Compound, Space group, Functional, Result, expt.
Gd2YN3, P-3m1, r2SCAN, saturation magnetization 1.80 T, -
IrPd₂Pt, P4mm, r2SCAN, saturation magnetization 0.17 T; spin polarization at E_F 11 %, -
K₂NaUBr₆, P2₁/c, r²SCAN+U, saturation magnetization 0.10 T, -
La₂Mn₂O₇, Fd3̄m, r²SCAN+U, saturation magnetization 0.51 T, -
Sr₂CuF₈, C2/m, r2SCAN, saturation magnetization 0.083 T; spin polarization at E_F -100 %, -
KTl₂CeCl₆, P2₁/c, r²SCAN+U, saturation magnetization 0.035 T, -
FeNi₅Al₆, Cmmm, r2SCAN, saturation magnetization 0.14 T; spin polarization at E_F 8 %, -
Cs2Ni3RhF12, R-3m, r²SCAN+U, saturation magnetization 0.21 T; spin polarization at E_F 100 %, -
EuNpO₄, C2/c, r2SCAN, saturation magnetization 1.15 T, -
Sc₅MnRh₆, Immm, r2SCAN, saturation magnetization 0.28 T; spin polarization at E_F 19 %, -
CsCeZn2Br8, R-3, r²SCAN+U, saturation magnetization 0.028 T, -
Zr2NbPd9, P4/mmm, r2SCAN, saturation magnetization 0.073 T; spin polarization at E_F 76 %, -
TlPuVO₆, C2, r²SCAN+U, saturation magnetization 0.14 T, -
D019 Co3Pt, P63/mmc, r2SCAN, saturation magnetization 1.47 T; spin polarization at E_F -43 %, saturation magnetisation 1.382 T (hexagonal)
RbNpO₂(CO₃), Pmn2₁, r²SCAN+U, saturation magnetization 0.16 T, -
Rb₂CeInBr₆, P2₁/c, r²SCAN+U, saturation magnetization 0.029 T, -
Rb₃UF₇, Cm, r²SCAN+U, saturation magnetization 0.098 T, -
Co₂(OH)₃Br, C2/m, r²SCAN+U, saturation magnetization 0.34 T, -
Ba6AuIn2, P21/c, r2SCAN, saturation magnetization 0.028 T; spin polarization at E_F -79 %, -
K3Yb(SO4)3, Cc, r2SCAN, saturation magnetization 0.040 T, -
FeCo₃, I4/mmm, r2SCAN, saturation magnetization 2.15 T; spin polarization at E_F -56 %, -
La₂Sc₂CSb₂, I4/mmm, r2SCAN, saturation magnetization 0.078 T; spin polarization at E_F 4 %, -
Magnéli phase V₅O₉, -, r²SCAN+U, saturation magnetization 0.58 T; spin polarization at E_F 100 %, -
ordered V₂Sn₀.₅Ge₀.₅N, P6̄m2, r2SCAN, saturation magnetization 0.054 T; spin polarization at E_F 9 %, -
NiMn₂S₄, Fd3̄m, r2SCAN, saturation magnetization 0.59 T; spin polarization at E_F 100 %, -
Rb2ReS4, Pnma, r²SCAN+rVV10, saturation magnetization 0.057 T; spin polarization at E_F 99 %, -
Ti₆RhAu, Pm3̄, r2SCAN, saturation magnetization 0.091 T; spin polarization at E_F -1 %, -
Sc₅Ir₆Sn, Immm, r2SCAN, saturation magnetization 0.051 T; spin polarization at E_F 61 %, -
CaMo₂O₄, Cm, r²SCAN+U, saturation magnetization 0.13 T, -
BiPdIrO₆, P4₂nm, r2SCAN, saturation magnetization 0.14 T; spin polarization at E_F -10 %, -
Sr₂Rh₃Bi₄, Fmmm, r²SCAN+rVV10, saturation magnetization 0.036 T; spin polarization at E_F 35 %, -
MnSc₂PuO₈, Cmmm, r2SCAN, saturation magnetization 0.41 T, -